* 4H-SiC, phosphorus–carbon complex (P(C)–Cᵢ), hexagonal C site, spin moment 0 μB in charge state +3 and 1 μB in charge state +2, metastable in charge state +2: DD-r²SCAN (remark: it has rearranged away from the named sites; the pair isn't bound at some charges) configuration-coordinate difference ΔQ between the q = +3 and q = +2 equilibrium geometries 1.50 amu^½ Å, largest atom displacement on changing charge state, +3/+2 0.20 angstrom
* beta-Si₃N₄, hafnium–vacancy complex (Hf(Si)–V(N)), N site, CN = 3 (Si), d_avg = 1.73 Å, M = 0 μB (q = -1), 1 μB (q = -2), metastable at q = -2: HSE06 configuration-coordinate difference ΔQ between the q = -1 and q = -2 equilibrium geometries 1.38 amu^½ Å, largest atom displacement on changing charge state, -1/-2 0.08 angstrom
* α-Al₂O₃ (R3̄c), arsenic-on-oxygen substitution (As(O)), total magnetic moment 0 μB for q = +5 and 1 μB for q = +4: r²SCAN (remark: it has rearranged away from the named sites; an unsure charge correction) configuration-coordinate difference ΔQ between the q = +5 and q = +4 equilibrium geometries 1.67 amu^½ Å, largest atom displacement on changing charge state, +5/+4 0.14 angstrom
* alpha-quartz SiO₂ (P3₂21), sulfur–zirconium complex (S(O)–Zr(Si)), total magnetic moment 0 μB for q = +2 and 1 μB for q = +1, metastable configuration at q = +2: HSE06 (remark: it has rearranged away from the named sites) configuration-coordinate difference ΔQ between the q = +2 and q = +1 equilibrium geometries 7.41 amu^½ Å, largest atom displacement on changing charge state, +2/+1 0.69 angstrom
* monoclinic HfO2 (P21/c), interstitial Ni, net spin 0 μB at charge 0 and 1 μB at charge -1: DD-r²SCAN (remark: one charge is never the lowest (negative U)) configuration-coordinate difference ΔQ between the q = 0 and q = -1 equilibrium geometries 2.60 amu^½ Å, largest atom displacement on changing charge state, 0/-1 0.19 angstrom
* alpha-GaN, iron–vacancy complex (Fe(Ga)–V(Ga)), total magnetic moment 3 μB for q = +1 and 2 μB for q = 0: DD-r²SCAN (remark: the spin is unsure; may be a broken-symmetry spin state) configuration-coordinate difference ΔQ between the q = +1 and q = 0 equilibrium geometries 1.82 amu^½ Å, largest atom displacement on changing charge state, +1/0 0.18 angstrom
* w-AlN, zinc–vacancy complex (Zn(Al)–V(N)), total magnetic moment 0 μB for q = +2 and 1 μB for q = +1: DD-r²SCAN configuration-coordinate difference ΔQ between the q = +2 and q = +1 equilibrium geometries 2.90 amu^½ Å, largest atom displacement on changing charge state, +2/+1 0.31 angstrom
* monoclinic ZrO₂, arsenic-on-oxygen substitution (As(O)), O site, CN = 3 (Zr), d_avg = 2.09 Å, M = 1 μB (q = +6), 0 μB (q = +5), metastable at q = +6: DD-r²SCAN (remark: it has rearranged away from the named sites; one charge is never the lowest (negative U); an unsure charge correction) configuration-coordinate difference ΔQ between the q = +6 and q = +5 equilibrium geometries 2.40 amu^½ Å, largest atom displacement on changing charge state, +6/+5 0.16 angstrom